Calculated properties

At the DFT-HSE06 level, SrMgZnF6 (No. 149) (remark: doubtful: it includes the strain energy of another functional's geometry) shows a mixing enthalpy with respect to P-31m SrZn2F6 and P-31m SrMg2F6 of 0.509 meV/atom.